First-principles data

MgInAlO4 [R3m, No. 160], pressure: 4.5 GPa by SevenNet-l3i5 (machine-learned potential) => cell volume per atom 11.2 Å3/atom